Compound & Case & Theory & Remark & Energetically favored charge state with the Fermi level at the top of the valence band of amorphous InGa3Zn2O8 [e] & Thermodynamically stable charge state for EF at the a-InGa3Zn2O8 CBM [e] \\
\hline
Sn_Ga point defect close to the interface of amorphous Al2O3 on amorphous InGa3Zn2O8 & at a depth of 0.7 Å in amorphous InGa3Zn2O8 from interface 1, 4-fold coordinated by O & HISS & one site in one model; shallow levels aren't counted; includes a wider rearrangement of the stack & 1 & -1 \\